## Al₄GaRh in I4₁/amd
DFT-r2SCAN results
resistivity–mean free path product along the worst axis: 14.9 ×10⁻¹⁶ Ω m²

## Au₅Pd₂Ca in Pbam
DFT-r2SCAN results
resistivity–mean free path product along the worst axis: 22.9 ×10⁻¹⁶ Ω m²

## HfZrPt2 in Amm2
DFT-r2SCAN results
resistivity–mean free path product along the worst axis: 23.1 ×10⁻¹⁶ Ω m²

## Ir₂NiFe in I4/mmm
DFT-r2SCAN results
resistivity–mean free path product along the worst axis: 16.0 ×10⁻¹⁶ Ω m²